Compound & Symmetry & System & Theory & Result \\
\hline
tetragonal Pt$_4$IrNi$_4$ & I4/mmm & 193Ir Mössbauer resonance & r2SCAN & quadrupole splitting (Ir) 2.06 mm/s; field gradient Vzz (Ir) 13.4 ×10²¹ V/m²; field gradient's asymmetry (Ir) 0.00 \\
tetragonal Au$_3$Pd$_4$Ni & I4/mmm & - & r2SCAN & quadrupole coupling size (Pd) 37.3 MHz; highest NQR line (Pd) 10.6 MHz \\
Zr2Mn3Al & P63/mmc & - & r²SCAN+SOC & magnetic anisotropy constant 0.083 MJ/m³; magnetic anisotropy energy 0.018 meV per magnetic atom \\
rhombohedral Al$_6$AuPdBa$_2$ & R$\bar{3}$m & - & r2SCAN & quadrupole coupling size (Pd) 20.6 MHz; highest NQR line (Pd) 6.18 MHz; field gradient Vzz (Au) -1.94 ×10²¹ V/m²; field gradient's asymmetry (Au) 0.00; quadrupole coupling size (Au) 25.7 MHz; highest NQR line (Au) 12.8 MHz \\
orthorhombic CoLa$_2$N$_3$ & Immm & - & r²SCAN+SOC & magnetic anisotropy constant 0.013 MJ/m³; magnetic anisotropy energy 0.0074 meV per magnetic atom; magnetic anisotropy field 0.12 T; magnetic hardness parameter 0.46; bound on the energy product 15 kJ/m³ \\
trigonal TlCdIrH$_6$ & P312 & - & r2SCAN & field gradient Vzz (Ir) -2.02 ×10²¹ V/m²; field gradient's asymmetry (Ir) 0.00; quadrupole coupling size (Ir) 40.0 MHz; highest NQR line (Ir) 20.0 MHz \\
tetragonal AuCsBrCl$_2$ & I4/mmm & - & r²SCAN+rVV10 shifted to the HSE06 gap & refractive index at 589 nm 1.95 \\
tetragonal Al$_7$AuBa$_2$ & P4mm & - & r2SCAN & field gradient Vzz (Au) -6.18 ×10²¹ V/m²; field gradient's asymmetry (Au) 0.00; quadrupole coupling size (Au) 81.8 MHz; highest NQR line (Au) 40.9 MHz \\
NiAuI4 & C2/m & - & HSE06 & theoretical band gap 0.42 eV \\
orthorhombic zinc hydroxyfluoride (Zn(OH)F) & Pnma & at a temperature of 300 K & r2SCAN & tunnelling percent of conductivity 10 \\
rhombohedral V$_3$LiI$_8$ & R$\bar{3}$m & - & HSE06 & theoretical band gap 0.79 eV \\
tetragonal Zn$_3$AuBa & I4mm & - & r2SCAN & field gradient Vzz (Au) -10.4 ×10²¹ V/m²; field gradient's asymmetry (Au) 0.00 \\